DFT results

compound  symmetry  functional  result  experiment
Co1 Ni1 O12 V4  No. 5  r2SCAN+U  compression modulus 67 GPa  -
O2 Po1  No. 225  DFT-HSE06  calculated smallest direct band-gap energy E$_g$,dir 4.31 eV; calculated band gap with SOC 1.87 eV; theoretical density 10.03 g cm⁻³; E$_{hull}$ (compound itself excluded from the hull) 102 meV per atom  density = 8.96 g/cm³